Calculated properties

In2Te (indium telluride) (P-3m1) / r²SCAN / formation energy from the elements: -0.28 eV/atom [experimental value: In2Te (orthorhombic, Pnnm): formation enthalpy -79.9 kJ/mol (298 K)]
Zr4Rh2N (zirconium rhodium nitride) (Fd-3m), (331) facet / r²SCAN / surface energy σ: 2.08 J/m2
TaNbW (Fmm2) / PBEsol / compression modulus: 230 GPa
Ti2Si2O7 (C2/m) / r²SCAN / theoretical density: 3.61 g/cm^3 / decomposition energy (negative if stable): 39 meV per atom / E_coh per atom: 6.56 eV/atom
SrRuP (strontium ruthenium phosphide) (P4/nmm), (001) facet / RPA, on RPBE's structures / CO adsorption energy (RPA): -1.28 eV
LiTaO2 (P63/mmc), interstitial H / r²SCAN (remark: may include the filling of a band) / binding energy of a single interstitial H atom: -2.68 eV
ZnGa2SiAs4 (I-42m), (110) facet / band alignment in G0W0 (on r2SCAN's bands) / ionization energy (G0W0): 5.86 eV / EA (G0W0): 3.97 eV
BiGa24Al7N32 (bismuth gallium aluminum nitride) (P1), ISPIN = 1 / r2SCANh / cell volume per atom: 11.3 Å³/atom